- In_Si in the film at the a-Ti0.50Si0.50/Si interface (sample 15, site 1, neighbors: 3 Ti, 3 Si): a tunnelling model on r2SCAN (VASP, relaxed, spin orbit: False) log₁₀(ρc in Ω·cm²) -8.95
- a-Ti0.50(Si,Ge)0.50/Si0.5Ge0.5 (contact sample 9, dopant: As on Ge, plane 5, site 3, NN: 3 Ge, 1 Si): a tunnelling model on r2SCAN (VASP, relaxed) log₁₀(ρc in Ω·cm²) -9.55
- B_Si in the film at the a-Ti0.50Si0.50/Si interface (sample 8, site 11, neighbors: 7 Ti, 2 Si): a tunnelling model on r2SCAN (VASP, relaxed) log₁₀(ρc in Ω·cm²) -8.84
- As for Si in plane 4 (site 1, with 4 Si as neighbours) at a contact of amorphous Ti0.50Si0.50 on Si, wide sample 2: a tunnelling model on r2SCAN (VASP, relaxed) log₁₀(ρc in Ω·cm²) -9.44
- In_Si point defect in layer 2 of Si0.5Ge0.5/a-Ni0.50(Si,Ge)0.50 interface sample 4 (site 4, coordination environment: 1 Ni, 2 Ge, 2 Si): a tunnelling model on HSE06 with spin–orbit coupling log₁₀(ρc in Ω·cm²) -9.05
- P for Si in plane 3 (site 1, with 3 Ge and 1 Si as neighbours) at a contact of amorphous Ti0.50(Si,Ge)0.50 on Si0.5Ge0.5, sample 4: a tunnelling model on r2SCAN (VASP, relaxed) log₁₀(ρc in Ω·cm²) -9.30
- Se dopant occupying Si site 1 in plane 2 of an amorphous Co0.50Si0.50 contact to Si (1 Co and 4 Si nearest neighbors, sample 1): a tunnelling model on r2SCAN (VASP, relaxed) log₁₀(ρc in Ω·cm²) -9.04
- a-Ti0.50(Si,Ge)0.50/Si0.5Ge0.5 contact sample 10 with Se incorporated on Ge site 4 (layer 2, neighbouring atoms: 2 Ti, 2 Ge, 1 Si): a tunnelling model on r2SCAN (VASP, relaxed) log₁₀(ρc in Ω·cm²) -9.17
- Ga_Si at the a-Ti0.50Si0.50/Si contact (plane 3, site 1, 4 Si neighbours, sample 1): a tunnelling model on r2SCAN (VASP, relaxed, k points: 4) log₁₀(ρc in Ω·cm²) -8.88
- Sb dopant occupying Si site 1 in layer 5 of an amorphous Ti0.50(Si,Ge)0.50 contact to Si0.5Ge0.5 (3 Ge and 1 Si nearest neighbors, sample 13): a tunnelling model on r2SCAN (VASP, relaxed) log₁₀(ρc in Ω·cm²) -9.52
- S dopant occupying Si site 1 in plane 2 of an amorphous Ti0.50Si0.50 contact to Si (1 Ti and 4 Si nearest neighbors, sample 11): a tunnelling model on r2SCAN (our DFT code, unrelaxed) log₁₀(ρc in Ω·cm²) -9.31
- a-Ti0.50(Si,Ge)0.50/Si0.5Ge0.5 (contact sample 13, dopant: B on Ge, plane 3, site 3, NN: 3 Ge, 1 Si): a tunnelling model on HSE06 with spin–orbit coupling log₁₀(ρc in Ω·cm²) -9.17
- P dopant occupying Si site 1 in plane 2 of an amorphous Ti0.50Si0.50 contact to Si (1 Ti and 4 Si nearest neighbors, sample 7): a tunnelling model on HSE06 with spin–orbit coupling log₁₀(ρc in Ω·cm²) -9.23
- C-on-Si defect in atomic layer 4 (site 1, next to 4 Si atoms) of the Si/amorphous Ti0.50Si0.50 junction, wide sample 5: a tunnelling model on r2SCAN (VASP, relaxed, cutoff ev: 450) log₁₀(ρc in Ω·cm²) -9.13
- interstitial S in the amorphous film of an a-Ti0.50(Si,Ge)0.50/Si0.5Ge0.5 contact (site 3, 3 Ti, 1 Ge and 3 Si neighbors, sample 10): a tunnelling model on HSE06 (VASP, unrelaxed) log₁₀(ρc in Ω·cm²) -9.08
- Ga for Ge in the film (site 7, with 7 Ti and 1 Ge as neighbours) at a contact of amorphous Ti0.50Ge0.50 on Ge, sample 1: a tunnelling model on HSE06 with spin–orbit coupling log₁₀(ρc in Ω·cm²) -9.02
- Sb for Si in plane 2 (site 4, with 2 Ti and 3 Si as neighbours) at a contact of amorphous Ti0.50Si0.50 on Si, sample 23: a tunnelling model on HSE06 with spin–orbit coupling log₁₀(ρc in Ω·cm²) -9.26
- Sn in a void of the film (site 2, with 2 Ti and 7 Si as neighbours) at a contact of amorphous Ti0.50Si0.50 on Si, sample 25: a tunnelling model on r2SCAN (VASP, relaxed, spin orbit: False) log₁₀(ρc in Ω·cm²) -9.31
- Ga dopant occupying the Ge position surrounded by 8 Ti and 1 Si within amorphous Ti0.62(Si,Ge)0.38 in contact with Si0.5Ge0.5 (site 10 of sample 1): a tunnelling model on r2SCAN (VASP, relaxed) log₁₀(ρc in Ω·cm²) -9.05
- In_Si at the a-Pt0.50Si0.50/Si contact (plane 4, site 1, 4 Si neighbours, sample 1): a tunnelling model on HSE06 with spin–orbit coupling log₁₀(ρc in Ω·cm²) -9.12
- Al impurity on the Si site surrounded by 7 Ti and 3 Si (site 11) in the amorphous layer of an a-Ti0.50(Si,Ge)0.50/Si0.5Ge0.5 contact (wide sample 3): a tunnelling model on HSE06 with spin–orbit coupling log₁₀(ρc in Ω·cm²) -8.83
- In dopant occupying Si site 4 in plane 2 of an amorphous Zr0.50Si0.50 contact to Si (1 Zr and 4 Si nearest neighbors, sample 3): a tunnelling model on r2SCAN (VASP, relaxed, spin orbit: False) log₁₀(ρc in Ω·cm²) -8.95